{"compound": "C5Si", "space_group": "P3m1", "system": "-0.75% biaxial strain in the (0001) plane", "method": "Tersoff (force field)", "remark": "doubtful: it relaxed to a cell whose proportions differ from the given one's by over 8%", "volume [Å³ per atom]": 8.3}
{"compound": "Mg2SnSiN4", "space_group": "I-4", "method": "SevenNet-0 (machine-learned potential)", "volume [Å³ per atom]": 12.6}